Computed values

bare RuAl(110), ordered monolayer of the thiol C12H10S (R-SH → RS* + ½ H2, R = biphenyl-4-yl), 3.99 molecules per nm², 2 per cell by optB88-vdW on rev-vdW-DF2 geometries (remark: this kind of calculation missed its lab check; r2SCAN+rVV10's magnetism here may be an artefact; such changes were mostly too negative; noisy by about 0.05 eV) -> Φ_coated − Φ_uncoated -1.19 eV
bare Ag(111) substrate, ordered monolayer of C6H6O (R-OH → RO* + ½ H2, R = phenyl), 3.97 molecules/nm², 2 per cell by rev-vdW-DF2 (remark: this kind of calculation missed its lab check; such changes were mostly too negative) -> Φ_coated − Φ_uncoated -0.08 eV